Simulation summary

cubic ZnS (F-43m) doped with In on 1.56% of the Zn sites (4.0×10²⁰ cm⁻³), periodically doped with neutral impurities, r2SCAN cell parameters from before doping, excluding SOC by TASK on r²SCAN geometries (remark: not checked against measurements) => atom-projected weight of In at the conduction band edge EC 18 %, conduction band edge spin splitting (minority minus majority) -0.297 eV